Simulation summary

Within G₀W₀@r2SCAN, with spin-orbit coupling where it matters, averaged at 300 K, over all directions, SrNb6O16 in Amm2 is found to have a mean electron mass by G0W0 of 0.793 mₑ.